At the PET-OMAD-S (machine-learned potential) level, the (100) Ti3InN surface in C2/m, monoclinic (8.9 Å thick film) shows a surface energy γ of 1.60 J/m2. At the r2SCAN+rVV10 level, the (010) surface of Hf2N2O in P21/m (5.1 Å film) shows an ionization energy of 4.10 eV. According to hybrid DFT (HSE06), SrAg2GeS4 in Pmn2_1, orthorhombic has a length of lattice vector a of 9.110 angstrom, a lattice parameter b of 6.690 angstrom, a c of 6.507 angstrom, a ρ_calc of 4.223 g/cm³, an average nearest-neighbor distance of 2.386 angstrom and a minimum nearest-neighbour distance of 2.204 angstrom. Experimentally, SrAg2GeS4 (tetragonal, I-42m) has a density of 4.688 g/cm³ (calculated from X-ray cell). According to MS2, Sn replacing In (Sn_In) in TlSe-type TlInTe2 (Sn doping level: 25%) has a calculated energy gap between occupied and unoccupied states of 0.000 eV. According to DFT-PBEsol, a neutral Te-site vacancy (V_Te) (next to 3 In and 3 Y) in YIn3Te4 in R-3m, rhombohedral (32-atom simulation cell) has a density of electronic states g(E) within roughly 0.4 eV on either side of the Fermi level of 0.352 states/eV per atom. According to r2SCAN+D3(BJ), Ga3AlTeSe3 in P3m1 has a length of lattice vector a of 3.836 angstrom and a c of 32.78 angstrom. According to DFT (r2SCAN), CaPtCuGa2 in I-4m2, tetragonal has a length of lattice vector a of 4.182 angstrom and a c of 10.40 angstrom. At the DFT-PBEsol level, a neutral vanadium-on-Fe antisite defect in wolframite-type FeVO4 in P2/c, monoclinic (24-atom simulation cell) (remark: not the ground state) shows a total spin moment m_s of the cell of 13 μB and a max. atomic spin moment m_s of 3.533 μB. At the MACE-MPA-0 (machine-learned potential) level, a neutral Mn vacancy (site 2 of 2) in SrMnBi2 in C2 (32-atom cell, from the pure elements) shows a defect formation energy of -0.77 eV. At the hybrid DFT (HSE06) level, the (100) surface of KAg2SbSe4 in I-42m (10.5 Å film) (remark: doubtful: the cells may differ in a second way, such as a distortion that only some of them made, so their differences needn't come from the stated change) shows an average nearest-neighbor distance of 2.628 angstrom. At the N12 level, Se replacing In (Se_In) in chalcopyrite CuInS2 in I-42d, tetragonal (1 in every 8 substituted) (remark: doubtful: the moment doesn't fit the electron count, so bands are partly filled on this k-mesh) shows a total spin moment m_s of the cell of 0.554 μB and a max. atomic spin moment m_s of 0.095 μB. At the PBEsol+DMFT level, C15 NbCo2 shows a largest paramagnetic-state d-shell local moment at long times of 0.259 μB and a max. d-shell μ_inst of 1.755 μB. According to BEEF-vdW, the (101) V5Pt4Ni surface in P4/mmm, tetragonal (10.5 Å thick film) has a density of electronic states g(E) within roughly 0.2 eV on either side of the Fermi level of 1.265 states/eV per atom. According to DFT (LDA), a neutral Cu-on-Au antisite in Au4Cu3In in C2/m (32-atom cell, from the pure elements) (remark: doubtful: it includes the strain energy of another functional's geometry) has a defect formation energy of 0.57 eV. According to PBEsol+U, a neutral K-site vacancy (V_K) in K2NaCoN6O12 in Fm-3, cubic (44-atom simulation cell) has a total spin moment m_s of the cell of 1.002 μB and a max. atomic spin moment m_s of 0.040 μB. At the DFT-PBEsol level, Cu replacing Zn (Cu_Zn) in Zn3N2 in Ia-3, cubic (1 in every 24 substituted) shows a ΔE_sub of 1.52 eV. According to vdW-DF2, a neutral Sc-on-Mg antisite defect (Sc_Mg) (next to 10 Mg and 2 Sc) in Mg7Sc in I4/mmm, tetragonal (72-atom simulation cell, Mg-rich chemical potentials) (remark: doubtful: it includes the strain energy of another functional's geometry) has a defect formation energy of 0.47 eV. According to PET-OMAD-S (machine-learned potential), Zr5Ru in P4/mmm, tetragonal has an atomic volume of 20.3 A^3/atom. According to r2SCAN+SOC, MgHfCuZn in F-43m, cubic has a density of electronic states g(E) within roughly 0.2 eV on either side of the Fermi level of 0.373 states/eV per atom and an average Fermi velocity of 6.678 10⁵ m/s. According to DFT (LDA), the (100) ordered ZnS0.2Te0.8 surface in Imm2, orthorhombic (6.3 Å thick film) has an ionization energy of 5.52 eV. According to GFN1-xTB (tight binding), a neutral Se vacancy (next to 2 Mo and 1 Ti) in WTiMo2Se8 in Pmm2 (24-atom cell) (remark: doubtful: the cell isn't fully relaxed) has a density of electronic states g(E) within roughly 0.4 eV on either side of the Fermi level of 0.524 states/eV per atom. According to DFT (r2SCAN), BaO in P4_2/mnm, tetragonal has an atomic volume of 27.0 A^3/atom. According to DFT-PBEsol, MnAu4Ag in P4/mmm, tetragonal (remark: not the ground state) has an elastic constant C44 of 62.32 GPa and a max. atomic spin moment m_s of 3.997 μB. At the DFT-PBEsol level, ordered Hg0.5Zn0.5Te in Pmn2_1, orthorhombic shows an atomic volume of 31.0 A^3/atom. According to vdW-DF2, a (110) film of Ba2SrZn (approx. thickness 8 Å, Rb instead of the outermost Ba) has a density of electronic states g(E) within roughly 0.2 eV on either side of the Fermi level of 0.953 states/eV per atom. At the DFT (LDA) level, the (11-20) surface of ZrAuGa in P-6m2 (8.7 Å film) shows a density of electronic states g(E) within roughly 0.2 eV on either side of the Fermi level of 0.871 states/eV per atom. According to PBEsol+D3(BJ), the (11-20) ordered In0.25Ga0.5Al0.25P surface in P3m1, trigonal (9.8 Å thick film) has an ionization energy of 5.47 eV. According to hybrid DFT (HSE06), the (110) ScHfRhZn surface in P4mm, tetragonal (6.9 Å thick film) has a workfunction of 4.00 eV. At the DFT (r2SCAN) level, the (010) surface of HfZr4CN4 in Imm2 (9.1 Å film) shows a surface energy γ of 1.60 J/m2. At the SCAN+rVV10 level, ZnInSn in F-43m, cubic (remark: doubtful) shows a density of electronic states g(E) within roughly 0.2 eV on either side of the Fermi level of 0.459 states/eV per atom and an average Fermi velocity of 11.64 10⁵ m/s. According to BEEF-vdW, the (11-20) surface of Ba2Pt6GaAs in R-3m (6.7 Å film) has a workfunction of 4.51 eV. According to DFT-PBEsol, the (110) Ta3Ru2Al surface in P4/mmm, tetragonal (8.4 Å thick film) has a workfunction of 4.55 eV.